{"compound": "CuGaSSe", "space_group": "Cc, No. 9", "method": "PET-OMat-S (machine-learned potential)", "shear modulus (Hill average) [GPa]": 30.95, "Young's modulus (Hill average) [GPa]": 80.41}
{"compound": "Hf₈Al₂C₃N₃", "space_group": "P3̄m1, No. 164", "method": "DFT (r2SCAN)", "remark": "doubtful: it includes the strain energy of another functional's geometry", "energy of formation [eV per atom]": -1.33}